Simulation summary

crystal  space group  theory  E_f [eV per atom]
BaNi2N4  Cmmm  r2SCAN meta-GGA  -0.27
LiTlCdBr4  P2_1/m  r2SCAN+rVV10  -1.16
Rb2Li2BaF7  I4/mmm  r2SCAN meta-GGA  -3.06
Sc5Rh4Ir  P4/mmm  r2SCAN meta-GGA  -1.08
Ti6Ni5Ga  P-1  r2SCAN meta-GGA  -0.39
YMg2Bi2  P-3m1  r2SCAN+rVV10  -0.51
RbGdTeS  R3m  r2SCAN+rVV10  -1.85
Hf2Rh2Sn  P4/mbm  r2SCAN meta-GGA  -0.81
Rb2FeCl2F2  C2/m  r2SCAN+U  -2.35
Rb2CdGeI6  R-3  r2SCAN+rVV10  -0.96
LaIn2  Imma  r2SCAN meta-GGA  -0.67
TaFe4Cu  F-43m  r2SCAN meta-GGA  0.09